According to DFT (r2SCAN), trigonal BaAgGaF$_{6}$ [P312, #149] has a per-atom electron population of the occupied Ga(4p) states of 0.6, a VBM-referenced center of mass of the occupied Ga 4p partial DOS of -5.14 eV, a per-atom electron population of the occupied F(2p) states of 5.7 and a VBM-referenced center of mass of the occupied F 2p partial DOS of -3.75 eV. At the DFT (r2SCAN) level, triclinic PbAuO$_{2}$ [P$\bar{1}$, #2] shows a per-atom electron population of the occupied O(2p) states of 4.9 and a VBM-referenced center of mass of the occupied O 2p partial DOS of -3.63 eV. At the r2SCAN+rVV10 level, tetragonal LaAgSe$_{2}$ [P$\bar{4}$2$_{1}$m, #113] shows a per-atom electron population of the occupied Ag(4d) states of 9.8, a VBM-referenced center of mass of the occupied Ag 4d partial DOS of -3.49 eV, a per-atom electron population of the occupied La(5d) states of 1.8, a per-atom electron population of the occupied La(4f) states of 0.2, a VBM-referenced center of mass of the occupied La 4f partial DOS of -1.34 eV and a per-atom electron population of the occupied Se(4p) states of 4.7. At the r2SCAN+rVV10 level, orthorhombic YSnBi [Cmcm, #63] shows a per-atom electron population of the occupied Y(4d) states of 2.1, a normalized first moment of the occupied Y 4d projected density of states about E$_{F}$ of -2.29 eV, a per-atom electron population of the occupied Sn(5s) states of 1.4, a normalized first moment of the occupied Sn 5s projected density of states about E$_{F}$ of -7.41 eV, a per-atom electron population of the occupied Sn(5p) states of 2.8 and a normalized first moment of the occupied Sn 5p projected density of states about E$_{F}$ of -2.62 eV. At the DFT (r2SCAN) level, Ta2SiH [I4/mcm] shows a per-atom electron population of the occupied Ta(5d) states of 4.2, a normalized first moment of the occupied Ta 5d projected density of states about E$_{F}$ of -3.08 eV, a per-atom electron population of the occupied Si(3p) states of 2.8, a normalized first moment of the occupied Si 3p projected density of states about E$_{F}$ of -4.67 eV, a per-atom electron population of the occupied H(1s) states of 1.1 and a normalized first moment of the occupied H 1s projected density of states about E$_{F}$ of -7.71 eV. At the DFT (r2SCAN) level, tetragonal Sr$_{3}$In$_{2}$F$_{12}$ [P4/mbm, #127] shows a per-atom electron population of the occupied In(5s) states of 0.4, a VBM-referenced center of mass of the occupied In 5s partial DOS of -4.31 eV, a per-atom electron population of the occupied In(5p) states of 0.5, a VBM-referenced center of mass of the occupied In 5p partial DOS of -2.73 eV, a per-atom electron population of the occupied F(2p) states of 5.7 and a VBM-referenced center of mass of the occupied F 2p partial DOS of -1.47 eV. According to r2SCAN+rVV10, rhombohedral YIn$_{3}$Se$_{4}$ [R$\bar{3}$m, #166] has a per-atom electron population of the occupied Y(4d) states of 1.8, a per-atom electron population of the occupied In(5s) states of 1.6, a VBM-referenced center of mass of the occupied In 5s partial DOS of -4.50 eV, a per-atom electron population of the occupied In(5p) states of 1.2, a per-atom electron population of the occupied Se(4p) states of 4.6 and a VBM-referenced center of mass of the occupied Se 4p partial DOS of -3.53 eV. At the r2SCAN+rVV10 level, hexagonal RbPbSb [P6$_{3}$mc, #186] shows a per-atom electron population of the occupied Sb(5s) states of 1.7, a VBM-referenced center of mass of the occupied Sb 5s partial DOS of -8.78 eV, a per-atom electron population of the occupied Sb(5p) states of 3.7 and a VBM-referenced center of mass of the occupied Sb 5p partial DOS of -1.95 eV.